Simulation summary

1. MIM capacitor stack with an amorphous SiO2 dielectric, TaN(001) electrodes and 4.0 added O atoms per nm², interface-2: r2SCAN meta-GGA (remark: one small model of the interface; the same calculation in HSE06 failed its lab check on electron barriers) p-type Schottky barrier height (Fermi level to oxide VBM) 3.41 eV
2. stack of monoclinic HfO2(010) between Pt(111) electrodes, interface-2: r2SCAN meta-GGA (remark: one small model of the interface; the same calculation in HSE06 failed its lab check on electron barriers) p-type Schottky barrier height (Fermi level to oxide VBM) 2.47 eV
3. a stack of monoclinic HfO2(010) between TiN(001) electrodes, interface 1: r2SCAN meta-GGA (remark: one small model of the interface; the same calculation in HSE06 failed its lab check on electron barriers) p-type Schottky barrier height (Fermi level to oxide VBM) 3.81 eV
4. symmetric Mo(110)/a-Al2O3/Mo(110) capacitor structure, interface-1: GGA-PBEsol (remark: one small model of the interface; the same calculation in HSE06 failed its lab check on electron barriers) p-type Schottky barrier height (Fermi level to oxide VBM) 2.52 eV